{"formula": "InTi₂Si₂N₅", "sg": "R3̄m", "xc": "r2SCAN+rVV10", "width of the clear window above the lowest plasmon [eV]": 0.00, "width of the hyperbolic range of photon energy [eV]": 1.24, "chroma C*": 18, "lightness L*": 77, "redness a*": 5, "yellowness b*": 17}
{"formula": "SrAl₂H₂ (strontium aluminum hydride)", "sg": "P3̄m1", "xc": "PBEsol", "resistivity at 300 K [μΩ cm]": 25.7}
{"formula": "NaVMoO₆ (sodium vanadium molybdenum oxide)", "sg": "Cm", "xc": "r2SCAN", "energy of formation [eV per atom]": -2.31}
{"formula": "CaLuON", "sg": "P4/mmm", "xc": "HSE06", "volume [Å³ per atom]": 13.6}
{"formula": "AgHgGaTe₃ (silver mercury gallium telluride)", "sg": "C222₁", "xc": "HSE06+D3", "volume [Å³ per atom]": 30.7}
{"formula": "Y-Mg-Tl-Pb compound Y₂MgTlPb₂", "sg": "Immm", "case": "non-spin-polarized", "xc": "r2SCAN", "volume [Å³ per atom]": 27.3}
{"formula": "Ti-Cu-In compound Ti₂Cu₂In", "sg": "P4/mbm", "xc": "r2SCAN", "largest atomic moment [μB]": 0.47, "magnetisation [T]": 0.00, "size of the spin polarisation at Fermi level [%]": 0.0, "lead of parallel spins over the best other order [meV per magnetic atom]": -7}
{"formula": "LaTcPO", "sg": "P4/nmm", "xc": "PBEsol, quasi-harmonic to first order", "mean linear thermal expansion at 300 K by PBEsol [10⁻⁶/K]": 6.5, "mean linear thermal expansion from 300 to 1000 K by PBEsol [10⁻⁶/K]": 7.1, "mean Grüneisen parameter at 300 K by PBEsol": 0.93}
{"formula": "ZrSe₂Cl₂", "sg": "C2/m", "xc": "r2SCAN+rVV10", "hole mass in the heaviest direction [mₑ]": 34.52, "holes' distance to the next band at their edge [eV]": 0.87, "electrons' least distance to the next band, among the states near their edge [eV]": 0.25, "holes' least distance to the next band, among the states near their edge [eV]": 0.68, "electron mass in the lightest direction within the layers [mₑ]": 0.29, "ratio of the heaviest to the lightest electron mass within the layers": 7.1}
{"formula": "K₂NaBP₂", "sg": "Immm", "xc": "DD-RSH-CAM", "calculated excess of the least direct gap over the band gap by DD-RSH-CAM [eV]": 0.47}
{"formula": "KCu₂AsS₄", "sg": "I4̄2m", "xc": "r2SCAN", "static permittivity": 10.2}
{"formula": "cubic tricesium hexafluoroaluminate", "sg": "Fm3̄m", "xc": "r2SCAN, of the electrons alone, at long wavelengths", "refractive index": 1.490, "birefringence": 0.000}
{"formula": "PbHg2F6", "sg": "I4/mmm", "xc": "r2SCAN", "energy of formation [eV per atom]": -1.93}
{"formula": "CuAl₂Ge₂As₅", "sg": "Imm2", "xc": "r2SCAN", "volume [Å³ per atom]": 22.4}
{"formula": "K4CaZnTe4", "sg": "I222", "xc": "an independent-particle absorption spectrum (r2SCAN, shifted to HSE06's gap)", "birefringence at 589 nm": 0.081, "refractive index at 589 nm": 2.25, "calculated height of the onset of absorption above the band gap [eV]": 0.15}
{"formula": "Ta-Be compound TaBe₂", "sg": "P6/mmm", "xc": "r2SCAN", "volume [Å³ per atom]": 11.3}
{"formula": "Sc₂In₄O₉ (scandium indium oxide)", "sg": "P3̄c1", "xc": "r2SCAN", "net moment [μB per atom]": 0.00}
{"formula": "Mg₂ZnPN", "sg": "P4/mmm", "xc": "HSE06", "volume [Å³ per atom]": 14.0}
{"formula": "Ba₂SrCl₆ (barium strontium chloride)", "sg": "P6̄2m", "xc": "r2SCAN+rVV10", "net moment [μB per atom]": 0.00}
{"formula": "Ag-Ga-Al compound AgGaAl₆", "sg": "P6̄m2", "xc": "r2SCAN", "volume [Å³ per atom]": 16.2}
{"formula": "CsGeI2Br", "sg": "Pc", "xc": "HSE06 with spin-orbit coupling", "share of the conduction edge's spins on one axis in HSE06 [%]": 100, "spin splitting at the conduction edge in HSE06 [meV]": 19, "band gap with spin-orbit coupling in HSE06 [eV]": 1.03, "share of the valence edge's spins on one axis in HSE06 [%]": 66, "spin splitting at the valence edge in HSE06 [meV]": 1, "Rashba coefficient of the conduction edge in HSE06 [eV Å]": 1.01}
{"formula": "BaN6", "sg": "P63/m", "experiment": "BaN6 (P21/m): density 3.22 g/cm³", "xc": "r2SCAN", "density [g/cm³]": 2.11, "energy above competing phases [meV/atom]": 110, "cohesive energy [eV/atom]": 4.58, "states at Fermi level [per eV per atom]": 0.45}
{"formula": "dimagnesium titanate", "sg": "P4₁22", "xc": "r2SCAN", "electronic permittivity": 3.79, "lowest optical vibration at Γ [cm⁻¹]": 125, "highest vibration at Γ, with the longitudinal shift [cm⁻¹]": 782, "mean frequency of the polar vibrations [cm⁻¹]": 301}
{"formula": "wurtzite-derived Zn₃MoN₄", "xc": "r2SCAN", "energy of formation [eV per atom]": -0.36}
{"formula": "digold trioxide", "sg": "Fdd2", "xc": "r2SCAN", "remark": "without LO-TO splitting", "top optical phonon [cm⁻¹]": 618}
{"formula": "SbPSe₃", "sg": "R3m", "xc": "r2SCAN+rVV10", "calculated Kane energy of the transition across the least direct gap [eV]": 2.36}
{"formula": "In-Pb compound InPb₃", "sg": "R3̄m", "xc": "r2SCAN", "energy of formation [eV per atom]": 0.01}
{"formula": "RaRh₂Ge₂ (radium rhodium germanide)", "sg": "I4/mmm", "xc": "r2SCAN", "volume [Å³ per atom]": 22.5}
{"formula": "La-Al compound La₂Al", "sg": "P6₃/mmc", "xc": "r2SCAN", "density [g/cm³]": 5.52, "energy above competing phases [meV/atom]": 46, "cohesive energy [eV/atom]": 4.10, "states at Fermi level [per eV per atom]": 1.13}
{"formula": "Hf-Ti-Ni-Rh compound HfTiNiRh₅", "sg": "P4/mmm", "xc": "PBEsol", "energy of formation [eV per atom]": -0.67}
{"formula": "ZrSnS4", "sg": "P2/m", "xc": "r2SCAN", "electronic permittivity": 8.00}
{"formula": "AgCdAl8", "sg": "R3m", "xc": "r2SCAN", "net moment [μB per atom]": 0.00}